Calculated properties

Task: estimate the PBE0-D3(BJ) result for the gas-phase reaction Ga(OH) → Ga + OH.
Answer: R(Ga-O_LG) in the reactant, LG = leaving group 1.805 Å, summed Wiberg-Mayer bond order to the departing ligand 0.97, relaxed stretching force constant of the bond being broken 294 N/m, net charge on the dissociating ligand in the undissociated reactant from Bader analysis -0.70 e and electronic dissociation energy to unrelaxed fragments 452 kJ mol⁻¹

Task: estimate the PBE0-D3(BJ) result for the gas-phase reaction GaMe2(O2CH) → GaMe2 + O2CH.
Answer: R(Ga-O_LG) in the reactant, LG = leaving group 2.053 Å, summed Wiberg-Mayer bond order to the departing ligand 0.78, net charge on the dissociating ligand in the undissociated reactant from Bader analysis -0.72 e and electronic dissociation energy to unrelaxed fragments 513 kJ mol⁻¹